First-principles data

Crystal	Symmetry	Case	Theory	Remark	Result	experiment
wurtzite magnesium oxide	-	(101̄0) surface, 5.7 Å slab	DFT (PBE)	-	average distance from each atom to its closest neighbor 1.904 Å; slab thickness between the outermost nuclei 3.671 Å; minimum atomic pair distance r_min 1.889 Å	-
Ni₂PdSi₆	#69	-	DFT (r2SCAN)	-	atomic volume 14.0 Å³/atom	-
Ge₂S₃Sn₂Te	#6	sheet, 1 layer thick	DFT-LDA	-	conduction-band effective mass 0.21 m_e	-
Al₂GaInN₄	#8	(010) surface, 4.9 Å slab	PBE0@PBE	-	ionisation energy 6.52 eV	-
Bi₃SbSeTe₅	#8	-	MACE-MPA-0+D3(BJ) (machine-learned potential)	-	atomic volume 32.6 Å³/atom	-
In3AlAs4	Cm	(010) surface, 8.4 Å film	HSE06@PBE	-	calculated lowest direct band-gap energy E_dir 1.739 eV	-
HfMoCN	P3	W substituting for Mo (6-fold site), 1 in 9	RPBE	-	density of states N(E) averaged over approximately E_F ± 0.4 eV 0.307 states/eV per atom	-
dhcp palladium	-	(101̄0) surface, 4.7 Å slab	DFT (PBEsol)	-	calculated bandgap energy 0.00 eV	bulk Pd (Fm-3m): band gap = 0 eV (a metal, no gap)
anatase hafnium oxide	-	neutral interstitial O (Oᵢ), 30-atom host supercell	DFT (r2SCAN)	-	largest host-atom relaxation distance 0.729 Å	-
SSe₃Te₂Zn₆	#1	-	PBE+rVV10L+U	-	conduction-band effective mass 0.09 m_e	-
zinc-blende AlP	F-43m	-	SevenNet-0 (machine-learned potential)	-	G_H 30.67 GPa; modulus of elasticity (Hill average) 82.25 GPa; C11 114.3 GPa; C12 71.95 GPa; C44 39.35 GPa; Poisson's ratio (Voigt–Reuss–Hill average) 0.341	-
Co₃Fe₃LiSi₄	#160	-	rSCAN	-	magnetic moment 0.57 Bohr magnetons per atom	-
Ga₃PSb₂	#8	-	DFT (PBEsol)	-	atomic volume 25.4 Å³/atom	-
InN₄Sc₃	#139	(100) surface, 11.3 Å slab	DFT-LDA	-	electron affinity (EA) 3.17 eV	-
B₂Co₂La	#139	(100) surface, 3.6 Å slab	DFT (PBEsol)	-	average distance from each atom to its closest neighbor 2.075 Å; slab thickness between the outermost nuclei 2.117 Å; minimum atomic pair distance r_min 1.894 Å	-
Al₃As₂Sb	#156	(112̄0) surface, 4.1 Å slab	r2SCAN+rVV10	doubtful: it includes the strain energy of another functional's geometry	specific surface energy 0.68 J/m^2	-
B₃GaIn₂N₆	#174	-	rev-vdW-DF2	doubtful: the cell and its end members may not have kept one structure	formation energy referenced to the P63/mcm phases of InB₂N₃ and InGa₂N₃ 101.6 meV atom⁻¹	-
wurtzite indium nitride	#186	(101̄0) surface, 9.1 Å slab	DFT (PBE)	-	electron affinity (EA) 4.67 eV	InN (P63mc): electron affinity = 5.7 eV
Pb₂SSe	#166	(112̄0) surface, 8.5 Å slab	DFT-LDA	doubtful: it includes the strain energy of another functional's geometry	specific surface energy 0.45 J/m^2	-
zincblende GeSn	-	-	SCAN	-	atomic volume 28.8 Å³/atom	-
BaPtP	P213	neutral Pt vacancy, 24-atom cell, from the pure elements	DFT (PBE)	doubtful: it includes the strain energy of another functional's geometry	energy of formation 1.88 eV	-
Si4Ge3Sn	P3m1	P substituting for Ge (site 1 of 3), 1 in 12	MACE-MPA-0 (machine-learned potential)	-	substitutional energy 0.00 eV	-
Ni₃Pd₂PtSi₃	#38	(010) surface, 21.0 Å slab	DFT (PBEsol)	-	density of states N(E) averaged over approximately E_F ± 0.2 eV 0.273 states/eV per atom	-
Ga3AlN4	P3m1	Ge substituting for Al, 1 in 4	DFT (PBE)	doubtful: it includes the strain energy of another functional's geometry	substitutional energy 4.21 eV	-